Simulation summary

formula; case; theory; remark; Hf-177 isotropic HFCC [MHz]; ¹⁷⁷Hf dipolar HFC A_dip (A∥ = A_iso + 2A_dip) [MHz]
monoclinic hafnium dioxide; oxygen-site carbon next to hafnium-site lanthanum, charge -2, spin 1/2, on the O site with 4 Hf at a mean 2.20 Å, about C1 symmetry, nucleus: Hf with 6 O at 2.05 to 2.34 Å and 1 C at 2.15 Å, 2.15 Å from the atom with the most spin; r2SCAN on HSE06 geometries; the isotropic part lacks core polarization; -23.1; 1.85